Calculated properties

## Cs2K2GaI5 (C2)
HSE06 results
remark: doubtful: it includes the strain energy of another functional's geometry
ΔH$_{mix}$ relative to K$_4$GaI$_5$ (I4) and Cs$_4$GaI$_5$ (I4): 12.45 meV per atom